DFT results

Rb2(N3)I (I4/mmm) by r2SCAN+rVV10 => density 3.66 g/cm³, energy above competing phases -6 meV/atom, cohesive energy 3.65 eV/atom
orthorhombic KPH₂ (Imm2) by r2SCAN => density 1.47 g/cm³, cohesive energy 2.58 eV/atom
orthorhombic NiPdH₂ (Fdd2) by r2SCAN => density 9.15 g/cm³, cohesive energy 3.35 eV/atom, states at Fermi level 0.297 per eV per atom
LuNiIrB (P1) by r2SCAN => density 12.98 g/cm³, energy above competing phases 26 meV/atom, cohesive energy 6.27 eV/atom, states at Fermi level 0.49 per eV per atom
tetragonal CuGaAl (P4/nmm) by r2SCAN => density 5.89 g/cm³, energy above competing phases 51 meV/atom, cohesive energy 3.56 eV/atom, states at Fermi level 0.20 per eV per atom
B1 AgBr by optB86b-vdW => density 6.56 g/cm³, energy above competing phases -29 meV/atom; vs experimental value: density = 6.473 g/cm³ (bromyrite, 298 K)
rhombohedral AlF₃ by r2SCAN+rVV10 => density 3.36 g/cm³, energy above competing phases -3855 meV/atom, cohesive energy 5.50 eV/atom; vs experimental value: density = 3.1 g/cm³ (trigonal), cohesive energy = 2067.5 kJ/mol, or 5.3571 eV per atom (298 K, standard enthalpy of atomisation)
rhombohedral Rb₄CdBr₆ (R-3c) by r2SCAN+rVV10 => density 3.98 g/cm³, energy above competing phases -11 meV/atom, cohesive energy 2.99 eV/atom
cubic RhCu₇Be₈ (Pm-3m) by r2SCAN => density 6.62 g/cm³, energy above competing phases 21 meV/atom, cohesive energy 4.12 eV/atom, states at Fermi level 0.32 per eV per atom
tetragonal LaAuSi (I4₁md) by r2SCAN => density 8.62 g/cm³, energy above competing phases 16 meV/atom, cohesive energy 4.93 eV/atom, states at Fermi level 0.68 per eV per atom
LuHf5CoTe2 (Amm2) by r2SCAN+rVV10 => density 12.37 g/cm³, energy above competing phases 77 meV/atom, cohesive energy 5.88 eV/atom, states at Fermi level 0.54 per eV per atom
Pt5InP (P4/mmm) by r2SCAN => density 16.88 g/cm³, cohesive energy 5.39 eV/atom, states at Fermi level 0.177 per eV per atom